Q³ α-cristobalite SiO2(101) surface (4.9 SiOH nm⁻²), band of the antisymmetric deformation of CH3 bonded to Si (6 modes per cell) at the reacting site before the step O-SiMe3* + Sn(NMe2)4 → O-Sn(NMe2)3* + SiMe3(NMe2) (earlier: SiMe3(NMe2) binds at O-H and loses NMe2 as HNMe2), A_cell = 1.6 nm²
functional: r²SCAN+rVV10
remark: such values missed their lab check in r2SCAN+rVV10
harmonic wavenumber of the band's lowest mode: 1434 cm-1
harmonic wavenumber of the band's highest mode: 1465 cm-1
harmonic wavenumber (as seen by a field normal to the surface): 1460 cm-1
harmonic wavenumber (as seen by a field parallel to the surface): 1449 cm-1